compound	symmetry	method	energy of formation [eV/atom]
Nb1 Ru1 Ta1 W1	P4mm	WC	-0.23
WMoRh2	P4/mmm	r2SCAN	-0.17